Computed values

Crystal, System, Functional, avg. d(Au–O_carboxyl) [Å], d_avg(Au–OH₂) [Å], nHB donated to outer-shell waters, no. of H-bonds accepted from outer H₂O
[Au(C2HO4)(H2O)](aq), "linear, singlet, ligand bound by 1 carboxyl O, protonated at carboxyl O; ligand, in any protonation state: oxalate", B3LYP-D4/C-PCM with 12 explicit outer waters, 2.041, 2.060, 3, 4